DFT results

A15 Mo₃Sn, Na(Sn) center, 1 in 8
functional: DFT (r2SCAN)
lattice parameter a: 5.085 angstrom
average of the 12 shortest interatomic distances from the doping site: 2.818 angstrom
volume change per atom: -0.506 %

Ti2NbPt3 in Imma
functional: DFT-PBEsol
V/N: 15.3 Å^3/atom

YbHg₂ in P6/mmm
functional: PET-OMat-S (machine-learned potential)
lowest Γ-point phonon frequency excluding acoustic modes (imaginary reported as negative): 11.18 1/cm

Ti₄BTe₂ in I4/m, neutral Bᵢ center, 28-atom cell, from the pure elements
functional: DFT (r2SCAN)
defect formation enthalpy ΔHf: 0.04 eV

LaAuOS in Cmme, neutral V(O) center, 32-atom cell, from the pure elements
functional: DFT-PBEsol
defect formation enthalpy ΔHf: 6.03 eV

Co2Si in Pnma
functional: hybrid DFT (HSE06)
electronic density of states near the Fermi level (within about 0.4 eV): 0.190 states/eV per atom
spin polarisation of the electronic states near the Fermi level: 15.00 %
largest local spin magnetic moment μ_spin: 1.633 μ_B

WSeS in C2/m
functional: DFT (LDA)
remark: doubtful: it includes the strain energy of another functional's geometry
enthalpy of mixing ΔH_mix from the P63/mmc end members WSe₂ and WS₂: 0.341 meV per atom

InAl₂N₂As in Cm, P(N) center (site 1 of 4), 1 in 12
functional: PET-OMAD-S (machine-learned potential)
substitution energy E_sub: 0.76 eV

K₂CaSn₂S₄ in C2/m, (100) face, 6.5 Å film
functional: DFT-PBEsol
CBM depth below vacuum: 2.57 eV

HfCo₆Si₆ in P6/mmm
functional: r²SCAN+rVV10
V/N: 11.6 Å^3/atom

TaSn₂Se₆, neutral V(Se) center (next to 3 Sn) in a sheet, 27-atom cell, from the pure elements
functional: DFT (r2SCAN)
defect formation enthalpy ΔHf: 0.95 eV

ScCuGa in Pnma
functional: DFT-PBEsol
ΔEf: -0.55 eV per atom